Computed values

According to TASK on r2SCAN geometries, InGaZnO4 (R3m) with Sb on 11.1% of the Zn sites (1.4×10²¹ cm⁻³) (crystal with Ga and Zn in separate layers, periodic array of neutral dopants, at the undoped r2SCAN lattice, no spin-orbit coupling) (remark: not checked against measurements) has a calculated mean energy of the Sb s level in the gap (above the valence band edge) of 1.45 eV, a calculated bottom of the Sb s level in the gap (above the valence band edge) of 1.19 eV, a calculated top of the Sb s level in the gap (above the valence band edge) of 1.52 eV, a filling of the Sb s level in the gap of 100 % and a share on Sb of the Sb s level in the gap of 30 %.